Simulation summary

Q: What does optB86b-vdW give for a (100)-oriented surface of Nb<sub>2</sub>Al<sub>3</sub> (#12) (10.4 Å film)?
A: The work function is 4.24 eV.

Task: estimate the HSE result for a (001) slab of Ag<sub>4</sub>SnSe<sub>5</sub> (about 8 Å thick).
Answer: work function 5.07 eV

Q: What does GGA-PBEsol give for a (100) film of Ca3Mg2Al7 (about 14 Å thick (on the ordered crystal's own axes)) (remark: doubtful: a label or description may not fit the structure that was computed)?
A: The work function is 3.44 eV.

Task: estimate the r²SCAN result for a (10-10) slab of Hf<sub>2</sub>ZnC (about 8 Å thick (on the ordered crystal's own axes), with In for the outermost Zn).
Answer: work function 3.99 eV

Task: estimate the HSE result for a (100)-oriented surface of LuMn<sub>2</sub>Ge<sub>2</sub> (#139) (3.8 Å film) (remark: doubtful).
Answer: work function 4.12 eV

Task: estimate the GGA-PBEsol result for a (110)-oriented surface of InSn<sub>2</sub>Sb (#122) (7.0 Å film) (remark: doubtful: the k-mesh, or the interpolation on it, may be too coarse).
Answer: work function 4.26 eV

Q: What does GGA-PBEsol give for a (111) film of Pt (about 9 Å thick, with Co for the outermost Pt)?
A: The work function is 4.86 eV.

Task: estimate the r²SCAN result for the (100) surface of Zr6MoRh (I4/mmm) (4.6 Å film).
Answer: work function 3.84 eV

Q: What does r²SCAN give for the (110) surface of Fe4Pt5 (I4/mmm) (17.0 Å film)?
A: The work function is 4.77 eV.

Task: estimate the WC result for a (100)-oriented surface of La<sub>3</sub>CoBi (#140) (11.2 Å film).
Answer: work function 1.24 eV

Q: What does HSE give for a (110)-oriented surface of Y<sub>3</sub>AlN (#63) (6.8 Å film)?
A: The work function is 2.49 eV.

Q: What does GGA-PBEsol give for a (100)-oriented surface of Cs<sub>2</sub>VF<sub>4</sub> (#139) (10.6 Å film) (remark: not the ground state)?
A: The work function is 1.33 eV.

Q: What does r²SCAN give for a (10-10)-oriented surface of delafossite copper gallium oxide (#166) (5.1 Å film) (remark: doubtful)?
A: The work function is 5.05 eV.

Task: estimate the vdW-DF3-opt1 result for a (110) film of Hf3RhCu2 (about 9 Å thick ({110} on the underlying cubic axes), with Ni for the outermost Cu).
Answer: work function 4.18 eV

Q: What does TM give for a (100)-oriented surface of CaAu<sub>2</sub>Si<sub>2</sub> (#139) (12.9 Å film)?
A: The work function is 4.28 eV.

Task: estimate the MS-B86bl result for a (101)-oriented surface of CuAu-type NbIr (9.1 Å film) (remark: doubtful: the cells may differ in a second way, such as a distortion that only some of them made, so their differences needn't come from the stated change).
Answer: work function 4.46 eV

Task: estimate the HSEsol result for a (110)-oriented surface of MgAgBi (#216) (11.7 Å film).
Answer: work function 4.20 eV

Task: estimate the HISS result for a (10-10)-oriented surface of Ni<sub>5</sub>Al (#189) (3.7 Å film) (remark: doubtful).
Answer: work function 4.21 eV

Q: What does r²SCAN give for a (001)-oriented surface of D0a MoNi<sub>3</sub> (8.8 Å film)?
A: The work function is 4.47 eV.

Task: estimate the GGA-PBEsol result for a (100)-oriented surface of ScGa (#63) (4.0 Å film).
Answer: work function 3.48 eV

Task: estimate the r²SCAN result for a (001) film of FeCo6Ni2 (about 10 Å thick (on the ordered crystal's own axes), with Pt for the outermost Co).
Answer: work function 5.08 eV

Q: What does BLYP give for a (110) slab of RhPdZnGa (about 8 Å thick, with Sn for the outermost Ga)?
A: The work function is 4.25 eV.

Q: What does r²SCAN give for a (101)-oriented surface of YRhPO (#129) (10.5 Å film)?
A: The work function is 4.44 eV.

Q: What does GGA-PBEsol give for a (11-20)-oriented surface of Np<sub>2</sub>NSb (#166) (8.3 Å film)?
A: The work function is 2.99 eV.